Simulation summary

## HCl* dissociation into Cl* and H* on C-covered Mo(110) (5.3 C atoms nm⁻²), 1.12 nm² cell
rev-vdW-DF2 results
remark: this method missed its lab check on clean surfaces' barriers; the surface itself rearranges; the layer rearranges into a lower form than its reference; the layer has a lower arrangement that the search missed; the saddle is mainly another motion than the bond's breaking
reverse activation barrier from the separately adsorbed products: 2.59 eV